At the MACE-MPA-0 (machine-learned potential) level, AgZnAsO4 (I-4, #82) shows a formation enthalpy of -1.23 eV atom⁻¹.